r2SCAN meta-GGA gives Y8NiGa2 [C2/m, no. 12] a G of 23.1 GPa, a modulus of elasticity of 60.5 GPa, a Poisson ratio of 0.31, a ρ of 5.17 g/cc, a bulk modulus of 52.1 GPa and a universal anisotropy factor A_U of 2.0.